Formula & System & Theory & Remark & Shortest Cu–Cu bond length [Å] & Largest bond length d(Cu–Cu) [Å] & Surface–adsorbate Cu–Cl bond length [Å] \\
\hline
bare Cu(111) & surface Cu atom (bonded to 9 Cu, and to Cl of the adsorbate; 0.2 Å above the adsorbate-free surface's top heavy atom; one of 3 alike) beside intact adsorbed InCl3, coverage 1.14 per nm² & r2SCAN+rVV10 & at best metastable, as a reacted form is lower & 2.52 & 2.66 & 2.53 \\